{"compound": "bare CoSi2(111), ending in a Si-Co-Si trilayer", "system": "surface Co atom (bonded to 7 Si, and to Si of the adsorbate; 0.4 Å below the adsorbate-free surface's top heavy atom) beside reacted SiHMe3 (split into C3H9Si (on Co) and H (on Co and Si)), coverage 0.91 per nm²", "method": "PBEsol ΔSCF on r2SCAN+rVV10 geometries", "remark": "its lab check passed, but had no case like this; other products may be lower", "core-level Co 2p3/2 binding-energy shift (relative to the substrate's own line) [eV]": -0.05}
{"compound": "adsorbate-free Co (0001) facet", "system": "surface Co atom (bonded to 9 Co, and to Cl of the adsorbate; 0.1 Å above the adsorbate-free surface's top heavy atom; one of 4 alike) beside intact adsorbed HfCl4, adsorbate coverage of 1.19 per nm²", "method": "r2SCAN ΔSCF on r2SCAN+rVV10 geometries", "remark": "its lab check passed, but had no case like this; about the mean of a spin-split line", "core-level Co 2p3/2 binding-energy shift (relative to the substrate's own line) [eV]": -0.17, "initial-state part of the Co 2p3/2 shift (relative to the substrate's own line) [eV]": -0.18, "final-state (screening) part of the Co 2p3/2 shift (relative to the substrate's own line) [eV]": 0.01}